DFT results

Within r2SCAN+rVV10, the reaction Si3H8(g) + H* → Si2H5* + SiH4(g) (exchange with a surface group; the molecule's Si atom gives one of its own H atoms to the leaving group, and takes the surface's) at a surface Si atom that is rebonded to a step on H-covered Si(001)-2×1 with rebonded SB steps (4.73 nm² surface cell) (remark: not checked against measurements) is found to have a binding energy before reaction (negative if bound) of -0.43 eV, a reaction energy ΔE, separated reactants → separated products of -0.39 eV, a ΔE_rxn from the separated reactants to the adsorbed products, prior to desorption of -0.64 eV and an E_des of the gaseous product of 0.25 eV. Within rev-vdW-DF2//r2SCAN+rVV10, the reaction O-Hf(NEtMe)2(OH)* + H2O → O-Hf(NEtMe)(OH)2* + HNEtMe (co-reactant's ligand exchange; following O-H* + Hf(NEtMe)4 → O-Hf(NEtMe)3* + HNEtMe and then O-Hf(NEtMe)3* + H2O → O-Hf(NEtMe)2(OH)* + HNEtMe; the grafted Hf is bonded to one O and one OH of the surface) on α-cristobalite SiO2(101) with 4.9 single silanols per nm² (1.63 nm² cell) (remark: not checked against measurements) is found to have a binding energy before reaction (negative if bound) of -0.80 eV, a reaction energy ΔE, separated reactants → separated products of -0.34 eV, a ΔE_rxn from the separated reactants to the separated products, at the most favourable site found of -0.57 eV, a ΔE_rxn from the separated reactants to the adsorbed products, prior to desorption of -0.99 eV and an E_des of the gaseous product of 0.66 eV.